Computed values

Within PBEsol, rhombohedral Pb$_3$Cd$_2$Se$_5$ (space group R-3m) is found to have a min. optical phonon freq. at Γ (imag. as negative) of 35.83 cm^-1.
Within PET-OMAD-S (machine-learned potential), Ba4As2S (space group Fd-3m) is found to have a VRH shear modulus G of 8.46 GPa, an E$_{VRH}$ of 23.04 GPa, a C11 of 35.20 GPa, a C12 of 24.18 GPa, a C44 of 11.27 GPa and a Voigt-Reuss-Hill Poisson ratio ν$_{VRH}$ of 0.362.
Within MACE-MPA-0 (machine-learned potential), monoclinic YFeIn (space group C2/m) is found to have a volume of 21.8 Å³ per atom.
Within PBEsol, orthorhombic GaAl$_6$P$_2$As$_5$ (space group Imm2) (remark: doubtful) is found to have a CBM effective mass of 0.34 m_0.
Within r2SCAN+rVV10, monoclinic Ti$_5$Co$_2$ (space group C2/c) (uniaxially strained by +2% along [010]) (remark: doubtful: the average over energy may be far from the value at the Fermi level itself, and can even change the other way) is found to have a density of states within about 0.4 eV of the Fermi energy of 0.902 states/eV per atom.
Within SevenNet-0 (machine-learned potential), Ta4Ni (space group I4/m) (remark: doubtful: it relaxed to a cell whose proportions differ from the given one's by over 8%) is found to have a min. optical phonon freq. at Γ (imag. as negative) of 65.19 cm^-1.
Within HSE06, tetragonal Rb$_3$TcO$_4$ (space group I-42m) (uniaxially strained by -2% along [100]) is found to have a calculated electronic band gap of 2.25 eV.
Pb2Hf2ZrO8 (space group C2/m) (at 5 GPa) was studied in HSE06+BSE, where its R at 589 nm equals 16.31 % and its RI at 589 nm equals 2.355.
Within r2SCAN+rVV10, trigonal W$_2$Mo$_2$SeTe$_7$ (space group P3m1) (uniaxially strained by -1% along [1-100]) is found to have a volume of 25.0 Å³ per atom.
monoclinic Ca$_2$Ni$_3$PdGe$_2$P$_2$ (space group C2) was studied in r²SCAN, where its crystal density equals 5.966 g/cm3, its mean nearest-neighbour distance equals 2.437 angstrom, its cell parameter a equals 5.719 angstrom, its unit-cell edge length b equals 9.707 angstrom, its length of lattice vector c equals 5.714 angstrom and its ∠(a, c) of the conventional cell equals 90.45 deg.
orthorhombic PdSn$_4$ (space group Ccce) (uniaxially strained by +1% along [100]) was studied in WC, where its calculated electronic band gap equals 0.00 eV.
trigonal CsK$_5$Sb$_2$ (space group P3m1) was studied in SCAN+rVV10, where its CBM effective mass equals 0.17 m_0.
Within MACE-MPA-0+D3(BJ) (machine-learned potential), SnBi2ZrO6 (space group R3) is found to have a bulk modulus of 71 GPa.
orthorhombic V$_2$CuGa (space group Ama2) was studied in AM05, where its density of states within about 0.2 eV of the Fermi energy equals 0.938 states/eV per atom.
Within r²SCAN, RhRu6Pt (space group P-6m2) is found to have a C33 of 638.6 GPa, a C44 of 130.6 GPa, a Voigt-Reuss-Hill Poisson ratio ν$_{VRH}$ of 0.282, an isotropic aggregate V$_P$ of 6.323 km s⁻¹, a v$_t$ (polycrystal) of 3.482 km s⁻¹ and a Debye temperature from elastic wave velocities of 482.7 K.
monoclinic Na$_6$Si$_2$O$_7$ (space group P2/c) (-1% (001) biaxial strain) was studied in GW (G0W0 from r2SCAN), where its calculated minimum direct band gap equals 6.212 eV.
When HgS (red, P3121) is measured, the formation enthalpy is -58.24 kJ/mol (298 K). rock salt HgS was studied in rev-vdW-DF2, where its E$_{form}$ equals -0.09 eV/atom.
In the lab, unstrained BeSe (zincblende, F-43m) shows a smallest direct gap of 5.5 eV (direct gap at zone centre). Within DD-PBE0, zinc-blende BeSe (space group F-43m) (-1% biaxial strain in the (111) plane) is found to have a calculated minimum direct band gap of 5.557 eV.
Within MACE-MPA-0 (machine-learned potential), tetragonal Sc$_3$Ru$_2$Pt (space group P4/mmm) is found to have an E$_{form}$ of -0.84 eV/atom.
monoclinic Ag$_2$CuIn$_4$ (space group C2/m) was studied in r²SCAN, where its density of states within about 0.2 eV of the Fermi energy equals 0.361 states/eV per atom.
Within PBEsol, orthorhombic IrAsS (space group Pmn2$_1$) is found to have a min. optical phonon freq. at Γ (imag. as negative) of 114.8 cm^-1, an absorption edge at α = 10 μm⁻¹ of 1.942 eV, a R at 589 nm of 45.43 %, a RI at 589 nm of 5.018, a 589 nm extinction coefficient of 0.750 and a RI at 193 nm of 1.763.
Within PBEsol, trigonal Cd$_4$S$_2$SeTe (space group P3m1) (uniaxially strained by -1% along [0001]) is found to have a min. optical phonon freq. at Γ (imag. as negative) of 24.21 cm^-1.
Within RPA@r2SCAN, CoGe2 (space group I4/mmm) is found to have a ΔE relative to I4/mcm of 325.3 meV/atom.
Within PBEsol, tetragonal Cu$_3$AsTe$_4$ (space group I-42m) is found to have an E$_{form}$ of -0.01 eV/atom.
orthorhombic Sc$_4$BiSe$_3$ (space group Pmmm) was studied in SevenNet-0 (machine-learned potential), where its total-energy difference E − E(ordered I4/mmm) equals -25.76 meV/atom.
tetragonal BaAg$_2$AlSe$_4$ (space group I-42m) was studied in r2SCAN+SOC, where its calculated electronic band gap equals 0.00 eV.
Within PBEsol+DMFT, orthorhombic Hf$_4$TiMo (space group Amm2) is found to have a calculated electronic band gap of 0.00 eV.
rhombohedral AlB$_6$As$_7$ (space group R3) was studied in r²SCAN, where its E$_{form}$ equals -0.08 eV/atom.
Within LDA, trigonal Fe$_3$CoPdMn (space group P3m1) (5 GPa) is found to have a magnetic moment of 2.06 μB per atom.
Within PBEsol, Mn4Se2STe (space group I-42m) (on the lattice of Zn4Se2STe) is found to have a magnetic moment of 2.25 μB per atom.
KInSe2 (space group R-3m) was studied in r²SCAN, where its C13 equals 22.59 GPa, its C33 equals 67.31 GPa, its C44 equals 22.16 GPa, its Voigt-Reuss-Hill Poisson ratio ν$_{VRH}$ equals 0.275, its isotropic aggregate V$_P$ equals 3.845 km s⁻¹ and its v$_t$ (polycrystal) equals 2.143 km s⁻¹.
monoclinic HfZrSeO$_5$ (space group Pm) was studied in rev-vdW-DF2, where its min. optical phonon freq. at Γ (imag. as negative) equals 100.1 cm^-1.